First-principles data

Task: estimate the DFT (LDA) result for Hf-doped SrTiO₃ perovskite (1 Hf replacing Ti per 4 f.u.) ((111) film at 0% biaxial strain, space group P1, pseudocubic axes a ≤ b ≤ c, single domain at 0 K and fixed strain) (remark: the same calculation in r2SCAN+rVV10 missed its lab check; for one orientation of the dopants; the cell is polar, so this may be a frozen ferroelectric's response; r2SCAN+rVV10 missed a lab check of how strain shifts anatase's soft mode; omits the quantum motion that keeps real SrTiO3 non-polar).
Answer: induced OOP polarization at 1 MV/cm (dielectrically softer sense) 15.46 μC/cm2 and capacitive energy density at 1 MV/cm (E ⊥ film plane, softer bias direction) 5.19 J/cm³

Task: estimate the r2SCAN+rVV10 with PBEsol's Born charges and ε∞ result for B1 MgO with 2 substitutional Be on the Mg sublattice per 16-formula-unit supercell (one quasi-random cell, (001) film at +2% biaxial strain, space group P1, pseudocubic axes a ≤ b, single domain at 0 K and fixed strain) (remark: not checked against measurements; r2SCAN+rVV10 missed a lab check of how strain shifts anatase's soft mode; r2SCAN+rVV10 misses the rise in permittivity seen in real (Be,Mg)O films).
Answer: induced OOP polarization at 1 MV/cm (dielectrically softer sense) 0.65 μC/cm2 and capacitive energy density at 1 MV/cm (E ⊥ film plane, softer bias direction) 0.33 J/cm³